Calculated properties

| compound | symmetry | case | method | result |
|---|---|---|---|---|
| FeNiSnO4 | Imma | neutral Fe vacancy, 28-atom cell | DFT-HSE06 | near-Fermi-level density of states (DOS, window half-width ≈ 0.4 eV) 0.074 states/eV per atom; spin polarization around the Fermi energy -100 %; total magnetic moment per cell 6 μB; largest single-site spin moment (m_max) 4.026 μB |
| CsAlCl4 | Pnma | neutral Al vacancy, 24-atom cell | DFT-HSE06 | max. displacement of host atoms 2.693 Å |
| AlGa₅N₄P₂ | P3 | - | DSH | calculated largest gap near E_F 1.585 eV; calculated highest occupied to lowest unoccupied eigenvalue gap 1.585 eV |
| AgCs₂F₆Lu | Fm3̄m | (110) slab, 12.9 Å film | N12-SX | CBM depth below vacuum 2.68 eV |